formula	case	theory	remark	result
Ta(110) with 0.8 F/nm² on the terrace	etch step *TaO + *F → TaOF(g) (the Ta is an adatom, and takes F from the terrace), 1.23 nm² cell	rev-vdW-DF2//r2SCAN+rVV10	not checked against measurements	energy to desorb the gaseous product 5.43 eV; desorption energy of the gaseous product from its lowest adsorbed form found 5.59 eV
amorphous SiO₂ surface with 4.1 OH nm⁻²	etch step (*O)2SiF2 + HF(g) + NH3(g) → (*O)SiF3 + *OH + NH3(g) (HF breaking the Si-O back bond, with NH3 as the proton's relay; once the site has reacted with 1 HF), at a site where one Si atom starts bonded to F at 1.57, F at 1.57, O at 1.61, O at 1.61 Å, 1.45 nm² cell	ωB97M-V//r2SCAN+rVV10 with a CCSD(T) cluster correction	not checked against measurements; a better way to the gas may need less; one patch of a glass that a learned potential made; one site of one small amorphous model; the surface is metastable, as it has a lower form	energy to desorb the gaseous product 0.67 eV